Simulation summary

spinel CdGa2O4 [Fd-3m] was studied in r²SCAN, where its formation energy from the elements equals -1.86 eV atom⁻¹. In the lab, it shows a formation enthalpy of -324.1 kcal/mol (298 K).